First-principles data

clean silicon (100) surface with p(2×2) dimer buckling, band of the Si-Si stretch of Si bonded to three C and Si (mixed with the motion of the slab's own bonds; one mode per cell) at the reacting site after the step SiMe3Cl → SiMe3* + Cl*, 1.2 nm² surface cell by r²SCAN+rVV10 (remark: the product may have lower forms) -> mean bond length ⟨r⟩ of the stretching bonds 2.351 Å, Cartesian interatomic force constant along the bond 8.3 eV/Å², contrib. of named motion to band 50 %
pristine (001) facet of C54-type TiSi2, C atom (bonded to 2 H, C and Zn, and to Ti of the surface; one of 2 alike) of intact adsorbed ZnEt2, θ = 0.64 nm⁻² by RPBE ΔSCF on r²SCAN+rVV10 geometries (remark: its lab check passed, but had no case like this; the thin slab distorts; the surface is metastable, as it has a lower form) -> binding energy of the C 1s photoemission line (zero at the Fermi level, calibrated using one measured line) 284.09 eV
parallel-stacked bilayer MoS2 in AbA BcB registry, P_⊥ = 2 GPa, sites bottom → top, anions uppercase by HSE06 on r²SCAN+rVV10 geometries (remark: not checked against measurements) -> Γ-point valence band edge referenced to the upper vacuum level -5.832 eV, wavefunction weight on layer 1 from the bottom at the valence band edge E_v 46 %, wavefunction weight on layer 2 from the bottom at the valence band edge E_v 54 %, conduction band minimum at K relative to the top vacuum level -4.317 eV, layer 1 contribution to the CBM (layers counted from the bottom) 100 %, layer 2 contribution to the CBM (layers counted from the bottom) 0.00 %
gas-phase dissociative electron attachment e⁻ + AlMe(OMe)2 → Al(OMe)2⁻ + CH3 by PBE0-D3(BJ)//ωB97X-D3(BJ) (remark: not checked against measurements) -> thermochemical threshold at 0 K 2.05 eV
amorphous oxide with a metal composition of In:Ga:Zn = 1:3:2, O atom (bonded to 2 Ga and 1 Zn; 2.68 Å from the defect) at an O vacancy holding one H (charge +1; as H on metal; the missing O was bonded to 1 In, 1 Ga and 2 Zn; nearest metals Ga at 1.7 Å, Zn at 2.1 Å, Zn at 2.3 Å, In at 2.8 Å and Ga at 3.5 Å) by r2SCAN meta-GGA (remark: not checked against measurements; a learned potential made the glass; without the cell's charged background, about 0.2 eV higher per unit of positive charge; with the core hole its sign may differ) -> ΔE_B(O 1s, initial state) with respect to the pristine-film O average 0.35 eV, O 1s binding energy shift in the initial-state approximation, relative to the same atom without the defect 0.11 eV
extra Al atom in amorphous sp²-bonded BN, q = +1, mean over supercells by RPA on r²SCAN's orbitals (remark: not checked against measurements; the glass is a bond-switching model; an electronic state is unsure; may be too low, as a lower state was found; a lower path may be missing; from 1 of 3 cells) -> barrier change versus r2SCAN for 10 Å migration from the most stable site 0.27 eV
Cl-terminated Si0.5Ge0.5(100)-(2×1) with one Cl per dimer atom, etch step Cl2(g) → Cl (on the site's neighbour Ge and the site's own Ge) + Cl (on the site's own Ge), with the surface's Ge-Ge parted (the first reaction of Cl2 near the Ge-Si back bond of (*Ge)(*Si)GeCl2; once the site has reacted with 1 Cl2), at a site with one Ge that starts bonded to Cl at 2.18, Cl at 2.27, Si at 2.44 and Ge at 2.52 Å, 1.22 nm² cell by transition-state theory on RPBE//r²SCAN+rVV10 (remark: r2SCAN+rVV10 missed its lab check on barriers; another bond may react more easily; includes the strain of a crowded layer; one random arrangement of the alloy) -> log10(r/s⁻¹) for barrier crossing per vacant site from the gas at 1 Torr and 25 °C -20.5, log10(r/s⁻¹) for barrier crossing per vacant site from the gas at 1 Torr and 250 °C -10.7, log10(r/s⁻¹) for barrier crossing per vacant site from the gas at 1 Torr and 600 °C -5.3
t-phase ZrO2 (space group P42/nmc) with 6.25 cation% La and 3.12 cation% W, fully relaxed, single Zr29La2WO64 SQS by DFT-LDA (remark: not checked against measurements) -> shortest axis of the pseudocubic unit cell 5.073 Å, intermediate pseudo-cubic cell parameter 5.073 Å, longest cell edge in the pseudocubic setting 5.142 Å